With rev-vdW-DF2, we obtain for a neutral Ga-on-Sn antisite in CuGaSnSe₄ (#82) (35-atom cell) a theoretical largest spacing between adjacent energy levels near the Fermi level of 0.554 eV and a theoretical occupied-unoccupied gap of 0.000 eV. In the lab, undoped CuGaSnSe4 (tetragonal) shows a band gap of 1.42 eV. Calculations on P substituting for Se in Hf6PtSe2 (P31m) (1 in 12) with DFT-r2SCAN yield a lattice constant a of 7.452 Å, a lattice parameter c of 3.631 Å, an average bond length at the dopant site (9 nearest neighbors) of 2.793 Å and a per-atom volume change ΔV/V_0 of -0.321 %. Calculations on the (010) surface of Ni₂AuAgSn₄ (#12) (4.1 Å film) with BEEF-vdW (remark: doubtful: it includes the strain energy of another functional's geometry) yield a surface energy per unit area of 0.67 J/m². Calculations on a neutral O vacancy defect in Ba₂MgPtO₆ (#225) (30-atom cell) with DFT-HSE06 yield a N(E) within ~0.4 eV of E_F of 0.395 states/eV per atom. Calculations on W₇Co₆ (#166) with DFT-PBEsol yield a formation enthalpy of -0.08 eV atom⁻¹. With r²SCAN+rVV10, we obtain for an As substitutional on Se (site 3 of 4) in NbWS₂Se₂ (#156) (1 in 16) (remark: doubtful: the cells may differ in a second way, such as a distortion that only some of them made, so their differences needn't come from the stated change) a N(E) within ~0.4 eV of E_F of 0.367 states/eV per atom. With DFT-r2SCAN, we obtain for Ti₃IrCo₂ (#164) a N(E) within ~0.4 eV of E_F of 0.575 states/eV per atom, a DOS spin polarization near E_F of 59.14 %, a polycrystalline shear modulus in the Voigt-Reuss-Hill approximation of 90.74 GPa, a polycrystalline Young's modulus (Hill) of 234.6 GPa, an elastic modulus C11 of 314.2 GPa and an elastic modulus C12 of 130.2 GPa. Calculations on the (101̄0) surface of Zn₆S₅Se (#157) (17.2 Å film) with DFT-HSE06 yield a theoretical energy band gap of 3.37 eV. With DFT-PBEsol, we obtain for In₄SnTe₅ (#139) a formation enthalpy of -0.28 eV atom⁻¹. With PBEsol+D3(BJ), we obtain for CaMgSn2P4O16 (C2/m) (remark: doubtful: it includes the strain energy of another functional's geometry) a formation enthalpy of -2.33 eV atom⁻¹. Calculations on chromium(IV) oxide (#62) with DFT-r2SCAN yield a N(E) within ~0.4 eV of E_F of 0.344 states/eV per atom, a DOS spin polarization near E_F of 100 % and a maximum local spin moment of 2.250 μB. With AM05, we obtain for In substituting for Mg in geikielite (MgTiO3) (R-3) (1 in 8) a theoretical largest spacing between adjacent energy levels near the Fermi level of 3.452 eV and a theoretical occupied-unoccupied gap of 0.000 eV. When undoped MgTiO3 (R-3) is measured, the band gap is 3.7 eV (298 K). With DFT-r2SCAN, we obtain for a Cd substitutional on Al in Nb₂Cr₃Al (#166) (1 in 4) a N(E) within ~0.4 eV of E_F of 0.641 states/eV per atom. Calculations on La2YAg6Al6 (Fmmm) with DFT-PBEsol yield a N(E) within ~0.4 eV of E_F of 0.556 states/eV per atom and an alloy formation enthalpy from the I4/mmm parent compounds YAg₂Al₂ and LaAg₂Al₂ of 0.399 meV/atom. Calculations on an Ir substitutional on Ga in Ga₂S₂Te (#109) (1 in 12) with DFT-HSE06 (remark: doubtful: the cell isn't fully relaxed) yield a theoretical largest spacing between adjacent energy levels near the Fermi level of 1.002 eV and a theoretical occupied-unoccupied gap of 1.002 eV. With DFT (LDA), we obtain for a P substitutional on O (site 2 of 2) in fergusonite lanthanum orthoniobate (1 in 16) (remark: doubtful: it includes the strain energy of another functional's geometry) a substitution energy E_sub of 7.28 eV. With PET-OMat-S (machine-learned potential), we obtain for Cs₂U₂HfTiTe₁₀ (#10) a polycrystalline shear modulus in the Voigt-Reuss-Hill approximation of 10.54 GPa, a polycrystalline Young's modulus (Hill) of 25.88 GPa, a frequency of the highest optical mode at Γ in the computed cell of 221.6 cm-1, an alloy formation enthalpy from the Pmma parent compounds CsUTiTe₅ and CsUHfTe₅ of 0.380 meV/atom, a Poisson's ratio (Voigt–Reuss–Hill average) of 0.227 and a polycrystalline longitudinal sound velocity of 2.148 km/s. With DFT-HSE06, we obtain for the (101̄0) surface of NaYTl₂Cl₆ (#148) (8.7 Å film) a theoretical minimum direct band gap of 4.852 eV. Calculations on a Hf substitutional on Y in YScSb₂ (#166) (1 in 7) with DFT-r2SCAN yield a N(E) within ~0.4 eV of E_F of 0.180 states/eV per atom. With WC, we obtain for Cl substituting for C in C (Fd-3m) (1 in 54) (remark: doubtful) a total spin moment per cell of 0.333 μB and a maximum local spin moment of 0.038 μB. Calculations on Cs₂ThI₆ (#225) with DFT-PBEsol yield a formation enthalpy of -1.62 eV atom⁻¹. With HISS, we obtain for the (112̄0) surface of BaMgBiH (#156) (4.8 Å film) (remark: doubtful: it includes the strain energy of another functional's geometry) a surface energy per unit area of 0.61 J/m². Calculations on a neutral P vacancy defect (site 5 of 5) in Ba₂P₇Br (#11) (40-atom cell) with DFT-r2SCAN yield a total spin moment per cell of 1 μB and a maximum local spin moment of 0.178 μB. With DFT-HSE06, we obtain for ZrTa₂AlC₂ (#194) a N(E) within ~0.4 eV of E_F of 0.235 states/eV per atom. Calculations on Sr₂Pd₄ZnSi₃ (#115) with rev-vdW-DF2 yield a N(E) within ~0.4 eV of E_F of 0.508 states/eV per atom. Calculations on Cd substituting for Ta in TaAs (I41md) (10% Cd) with DFT-r2SCAN yield a lattice constant a of 3.470 Å, a lattice parameter c of 11.81 Å, an average bond length at the dopant site (6 nearest neighbors) of 2.720 Å and a per-atom volume change ΔV/V_0 of 2.444 %. Calculations on the (100) surface of La₂Pd₂In (#127) (3.9 Å film) with MVS (remark: doubtful) yield a N(E) within ~0.2 eV of E_F of 0.834 states/eV per atom. With DFT-HSE06, we obtain for a neutral Se vacancy defect in Y₈CSe₃S₄ (#166) (32-atom cell, from the pure elements) (remark: doubtful: it includes the strain energy of another functional's geometry) a formation energy E_f of 4.10 eV. Calculations on a neutral Hf vacancy defect (site 2 of 2) in Hf₂Zr₂NbS₁₀ (#156) (45-atom cell, from the pure elements) with rVV10 (remark: doubtful: the cells may differ in a second way, such as a distortion that only some of them made, so their differences needn't come from the stated change) yield a formation energy E_f of 7.07 eV. Calculations on Hf₅Ru₄Zn (#123) with DFT-PBEsol yield an elastic modulus C33 of 284.0 GPa, an elastic modulus C44 of 87.78 GPa, a Poisson's ratio (Voigt–Reuss–Hill average) of 0.288, a polycrystalline longitudinal sound velocity of 4.804 km/s, a shear sound speed (polycrystalline) of 2.623 km/s and an elastic-constant Debye temperature T_D of 340.9 K. Calculations on the (110) surface of ScHf3Pt2 (Pmc21) (7.9 Å film) with DFT-HSE06 (remark: doubtful: it includes the strain energy of another functional's geometry) yield a surface energy per unit area of 2.19 J/m². Calculations on a Ni substitutional on Pt in Mo₆PtAg (#200) (1 in 4) with DFT-r2SCAN yield a lattice constant a of 4.991 Å, an average bond length at the dopant site (12 nearest neighbors) of 2.732 Å and a per-atom volume change ΔV/V_0 of -0.782 %.